First-principles data

La3Te2S [P-3m1, trigonal] (gap: HSE06, wavelength: 193, period: 100, width: 30, height: 150) was studied in PBEsol, with independent particles, where its refractive index n of the film at 193 nm equals 1.89 and its 193 nm k value of the film equals 2.06.